{"compound": "an adlayer of Cp on Al/Cu-terminated θ-CuAl2(101)", "system": "1.88 nm² cell", "method": "optB88-vdW//rev-vdW-DF2", "remark": "not checked against measurements; lies above a mixture of thinner and denser layers in rev-vdW-DF2", "ΔEf per adsorbate at 2.7 nm^-2 vs. CH₄(g) and H₂(g), mean [eV]": 5.32}